tetragonal Tl₂BaF₄ (I4/mmm, no. 139) was studied in an optimally tuned hybrid with spin-orbit coupling, where its calculated band gap equals 5.73 eV.